Crystal  Case  Theory  Result
the third transition state in the aqueous cleavage of the Ti-N bond of TiF3-NHTi(OH)3 (a cluster model of the oxidised surface of a nitride of Ti) by HF with H3O⁺  3 further explicit waters, etchant at 1 mol/L, its parts already together, a path on which the metal first binds the new group; at this point: Ti-N breaks and H transfer  B3LYP-D4/C-PCM  Ti(central)–N(leaving) bond length 2.859 Å; abs(ν_imag) 63 1/cm
the gas-phase ligand exchange Ti(N(CH3)2)2Cl2 + AlCl3 → Ti(N(CH3)2)Cl3 + Al(N(CH3)2)Cl2  -  ωB97X-D3(BJ)  reacting Ti-N bond length in reactant 1 1.84 Å; BO_Mayer(Ti–N) of the reacting bond in reactant 1 1.15; q(Ti) (Hirshfeld, reactant 1) 0.45 e; separation between the Al and Cl atoms of the second reactant's reacting bond 2.07 Å; Mayer's bond order for the reacting aluminum-chlorine bond in the second-listed reactant 1.27; q_Hirshfeld(Al) in reactant 2 0.54 e
the second transition state in the aqueous cleavage of the Ti-N bond of Ti(OOH)(OH)2-NHTi(OH)3 (a cluster model of titanium nitride in peroxide) by HO2⁻ (keeping its O-O bond)  3 further explicit waters, etchant at 1 mol/L, a path on which the metal first binds the new group; at this point: H transfer  B3LYP-D4/C-PCM  Ti(central)–N(leaving) bond length 2.158 Å; abs(ν_imag) 128 1/cm